Simulation summary

Task: estimate the r2SCAN+rVV10 result for ordered Mg₀.₅Cd₀.₅Te [Amm2].
Answer: root-mean-square displacement of magnesium atoms along a at 298 K 0.143 Å, rms displacement of Mg along the b axis at 298 K 0.164 Å, square root of the c-axis mean-square displacement (MSD) of Mg at 298 K 0.153 Å, root-mean-square displacement of cadmium atoms along a at 298 K 0.143 Å, rms displacement of Cd along the b axis at 298 K 0.148 Å and square root of the c-axis mean-square displacement (MSD) of Cd at 298 K 0.191 Å

Task: estimate the DFT (r2SCAN) result for 197Au Mössbauer spectroscopy of AuIrS₃Sn [Cmcm].
Answer: Au quadrupole splitting 3.65 mm/s, V_zz at the Au nucleus 32.6 ×10²¹ V/m² and asymmetry parameter of the electric field gradient at Au 0.58

Task: estimate the hybrid DFT (HSE06) result for a Se-on-Al substitution in O₆₀La₂₀Al₂₀ glass (remark: this method missed its lab check; a learned potential made the glass; only 2 of 6 sites gave a value).
Answer: standard deviation over sites of the vertical charge transition level above the VBM, charge +2 to +1 0.19 eV and standard deviation over sites of the vertical charge transition level above the VBM, charge +1 to 0 0.10 eV

Q: What does HSE06 + SOC give for holes in Bi₂O₉SrTa₂ [I4/mmm]?
A: The maximum S²σ/τ at room temperature is 19 ×10¹⁰ W/(m K² s), the maximum S²σ/τ at 600 K is 30 ×10¹⁰ W/(m K² s) and the maximum S²σ/τ at 900 K is 38 ×10¹⁰ W/(m K² s).

Task: estimate the r2SCAN+rVV10 with HSE06 band edges result for a cubic La₂Hf₂O₇ (110)/cubic PbTe (110) stack (remark: this method missed its lab check).
Answer: conduction band offset (La₂Hf₂O₇ relative to PbTe) 1.83 eV

Task: estimate the r2SCAN shifted to the HSE06 gap result for Ba₃BiHf₂O₉ [P3̄m1].
Answer: n_o(589 nm) 2.02 and real part of the refractive index for E ∥ c at 589 nm 2.01

Q: What does r2SCAN with HSE06 band edges give for a La-on-Ba substitution in Ba₄Hf₃O₁₀ [I4/mmm] (site 4e at 0 0 0.3, in the growth that favours it most) (remark: further charges may be stable)?
A: The charge-state +1 formation energy (E_F at the VB maximum) is -3.50 eV.

Task: estimate the DFT (r2SCAN) result for AlBa₈Sn₂ [C2/m].
Answer: V_zz at the Al nucleus 0.67 ×10²¹ V/m², asymmetry parameter of the electric field gradient at Al 0.27, Al quadrupolar coupling constant C_Q (absolute value) 2.38 MHz, highest nuclear quadrupole resonance frequency of aluminum 0.704 MHz, V_zz at the Sn nucleus -4.52 ×10²¹ V/m² and asymmetry parameter of the electric field gradient at Sn 0.68

Q: What does r2SCAN+rVV10 give for Ga₂SSe₂ [Imm2]?
A: The root-mean-square displacement of gallium atoms along a at 298 K is 0.106 Å, the rms displacement of Ga along the b axis at 298 K is 0.100 Å, the square root of the c-axis mean-square displacement (MSD) of Ga at 298 K is 0.112 Å, the root-mean-square displacement of selenium atoms along a at 298 K is 0.098 Å, the rms displacement of Se along the b axis at 298 K is 0.099 Å and the square root of the c-axis mean-square displacement (MSD) of Se at 298 K is 0.108 Å.

Q: What does DFT (r2SCAN) give for Ir₃ScSi₇ [R3̄c]?
A: The V_zz at the Ir nucleus is -10.0 ×10²¹ V/m² and the asymmetry parameter of the electric field gradient at Ir is 0.64.

Q: What does r2SCAN + SOC give for Fe₂LaSi [R3̄m]?
A: The m_orb(Fe) for M ∥ c is 0.039 Bohr magnetons, the m_orb(Si) for M ∥ c is -0.003 Bohr magnetons, the orbital magnetic moment of iron with spins along the a axis is 0.047 Bohr magnetons and the orbital magnetic moment of silicon with spins along the a axis is 0.001 Bohr magnetons.

Q: What does DD-RSH-CAM give for a Ga-on-Ge substitution in GeS [P2₁/m] (remark: The perfect crystal gains by a distortion that a defect or a carrier set off in another calculation, so it is probably unstable at 0 K, and these numbers are for the undistorted form)?
A: The charge-state transition level (0/+1) referenced to the VBM is 0.01 eV, the charge-state transition level (0/+1) under the CBM is 0.38 eV, the charge-state transition level (-1/0) referenced to the VBM is 0.04 eV and the charge-state transition level (-1/0) under the CBM is 0.35 eV.